Within B3LYP-D4/C-PCM, the second transition state of the HF wet etch step cutting the Hf-N bond of HfF₃-NH₂, a cluster standing in for the oxidised surface of hafnium nitride (3 further explicit waters, etchant at 1 mol/L, a path on which the metal first binds the new group; at this point: Hf-N breaks) is found to have a Hf-N distance (bond to the leaving group) of 3.060 Å and a magnitude of the imaginary frequency of 150 cm-1.
the reactant complex of the gas-phase reaction Hf(N(CH3)2)3Cp + Si(NH2)4 → Hf(N(CH3)2)2(NH2)Cp + Si(NH2)3(N(CH3)2) (singlet; second reactant: a molecular model of an amino group; surface modeled: silicon nitride) was studied in ωB97X-D3(BJ), where its Hf-N distance (bond that the reaction breaks) equals 2.06 Å, its Hf-N Mayer bond order (bond that the reaction breaks) equals 0.97, its Si-N distance (bond that the reaction breaks) equals 1.71 Å, its Si-N Mayer bond order (bond that the reaction breaks) equals 1.22, its Hf-N distance (bond that the reaction forms) equals 3.91 Å and its Hf-N Mayer bond order (bond that the reaction forms) equals 0.07.